First-principles data

crystal  symmetry  method  result  measured
V2MoO8  Cmm2  hybrid DFT (HSE06)  calculated direct band gap 2.62 eV  -
Li2Hf3O7  P21  hybrid DFT (HSE06)  calculated direct band gap 6.30 eV; calculated band gap with SOC 6.22 eV; density 7.91 g/cc; E_hull (compound itself excluded from the hull) 58 meV atom⁻¹  -
BaSr2Cl6  P-3m1  DFT (r2SCAN)  calculated direct band gap 5.92 eV  -
chalcopyrite ZnGeAs2  I-42d  hybrid DFT (HSE06)  calculated direct band gap 1.04 eV  band gap 1.15 eV (chalcopyrite, at Γ)